Simulation summary

Calculations on In4TeSeS2 (P3m1) (+1.5% biaxial strain in the (0001) plane) with PBE+D3(BJ) yield a mean atomic volume of 29.9 Å3/atom.